Computed values

Within r2SCAN, Zn6Co6Mg in Immm is found to have a Bader partial charge averaged over Mg sites of 1.63 e, a Bader partial charge averaged over Co sites of -0.26 e and a Bader partial charge averaged over Zn sites of -0.01 e.

Y2S3 in Ia-3 was studied in r²SCAN+rVV10, where its Bader partial charge averaged over Y sites equals 2.05 e and its Bader partial charge averaged over S sites equals -1.37 e.

Within r²SCAN+U+rVV10, FrNiCl3 in P63/mmc is found to have a Bader partial charge averaged over Fr sites of 0.89 e, a Bader partial charge averaged over Ni sites of 1.16 e and a Bader partial charge averaged over Cl sites of -0.69 e.

C22H28Br2N4O2PdS2 in P-1 was studied in r²SCAN+rVV10, where its Bader partial charge averaged over N sites equals -1.31 e, its Bader partial charge averaged over H sites equals 0.11 e, its Bader partial charge averaged over Pd sites equals 0.42 e, its Bader partial charge averaged over C sites equals 0.22 e, its Bader partial charge averaged over O sites equals -1.21 e and its Bader partial charge averaged over S sites equals 0.10 e.

Within r²SCAN+U, VSrCsF6 in Imma is found to have a Bader partial charge averaged over Cs sites of 0.94 e, a Bader partial charge averaged over Sr sites of 1.73 e, a Bader partial charge averaged over V sites of 2.11 e and a Bader partial charge averaged over F sites of -0.80 e.

SnCoTm in Pnma was studied in r2SCAN, where its Bader partial charge averaged over Tm sites equals 1.51 e, its Bader partial charge averaged over Co sites equals -0.61 e and its Bader partial charge averaged over Sn sites equals -0.90 e.

Within r²SCAN+rVV10, Cs3Mg2Cl7 in I4/mmm is found to have a Bader partial charge averaged over Cs sites of 0.86 e, a Bader partial charge averaged over Mg sites of 1.75 e and a Bader partial charge averaged over Cl sites of -0.87 e.

Zn2IrMg3 in P2/m was studied in r2SCAN, where its Bader partial charge averaged over Mg sites equals 1.58 e, its Bader partial charge averaged over Ir sites equals -2.49 e and its Bader partial charge averaged over Zn sites equals -1.13 e.